Calculated properties

evGW0@PBEsol run on ZnBi2F8 (C2/m) finished: calculated smallest direct gap = 7.586 eV
HSE06 hybrid DFT run on Ga4PAsSb2 (R3m), at a pressure of 3 GPa (remark: doubtful) finished: calculated smallest direct gap = 0.207 eV
M05 run on La2Br4ICl (Amm2), shear strain of +2.4% between the [010] and [100] directions finished: calculated smallest direct gap = 4.349 eV
B1WC run on ZnCd5S2Te4 (P3m1) finished: calculated smallest direct gap = 1.032 eV
optB88-vdW run on BaAu2SnSe4 (I222) finished: calculated smallest direct gap = 0.790 eV
ωB97X run on BeHgZnS3 (Imm2), (100) plane strained biaxially by -0.75% finished: calculated smallest direct gap = 7.185 eV
HSE06 hybrid DFT run on ScAlN2 (Pmmn), [100] axis strained uniaxially by +1.5% finished: calculated smallest direct gap = 2.042 eV
rVV10 run on Cs2PbSe2O8 (R-3m) finished: calculated smallest direct gap = 3.898 eV
r2SCAN meta-GGA run on Li2TlAsS4 (I-42m) finished: calculated smallest direct gap = 1.804 eV
HSE06 hybrid DFT run on CsPbCl3 (I4/mcm) finished: calculated smallest direct gap = 3.085 eV
r2SCAN meta-GGA run on anhydrite II (CaSO4), uniaxially strained by +1.6% along [100], zero transverse strain finished: calculated smallest direct gap = 7.328 eV
HSE06 hybrid DFT run on Ga4N3P (Cm) finished: calculated smallest direct gap = 0.528 eV